Formula & Functional & Energy referenced to the starting point [eV] \\
\hline
ruthenium (0001) surface with an additional 1 carbon and 1 oxygen atoms (geometry 86248f) & PBEsol & -1.20 \\
Si: silicon with 2 Si added, in charge state +2, structure 2aec1e & r2SCAN meta-GGA & -0.85 \\
HfO2: the (−111) surface of monoclinic HfO2 with 1 N and 3 H added, and 2 O removed, structure db7214 & PBEsol & -0.72 \\
In2O3: In2O3 with 1 Ga, 1 Sn and 1 H added, and 2 In and 1 O removed, in charge state +2, structure fcc775 & PBEsol & -0.33 \\
ZrO2: monoclinic ZrO2 with 2 C and 1 Y added, and 1 Zr removed, in charge state −1, structure 1041e8 & PBEsol & -3.56 \\
MgO: MgO with 1 B, 1 C and 1 H added, and 1 O removed, in charge state +2, structure e5d638 & r2SCAN meta-GGA & -2.38 \\
MoSe2: monolayer MoSe2 with 1 F, 2 Mo, 1 O and 2 H added, structure bd03e0 & PBEsol & -0.61 \\
GaN: GaN with 1 C, 1 O and 1 H added, and 2 Ga and 1 N removed, structure 7c5580 & r2SCAN meta-GGA & -0.51 \\
Cu: the Cu(100) surface with 1 Cu, 1 O and 1 H added, structure c09519 & PBEsol & 0.04 \\
TiN: the TiN(001) surface with 1 N and 4 O added, structure 61af53 & PBEsol & 0.66 \\
SiO2: α-quartz with 2 C, 1 O and 2 H added, structure 20450a & PBEsol & -7.32 \\
WSe2 monolayer with 1 Se removed and 2 O added (configuration 72385b) & PBEsol & -0.24 \\
AlN: AlN with 2 O added and 3 N removed, in charge state +2, structure f7d151 & PBEsol & -0.43 \\
SiC: 4H-SiC with 1 C, 1 N and 1 O added, and 2 Si removed, structure 439310 & PBEsol & -14.91 \\
Al2O3: α-Al2O3 with 1 Ga and 1 O added, and 1 Al removed, structure 574e94 & r2SCAN meta-GGA & -0.32 \\
Ge: germanium with 1 B, 1 C and 1 H added, and 2 Ge removed, structure 9ea02a & PBEsol & 1.13 \\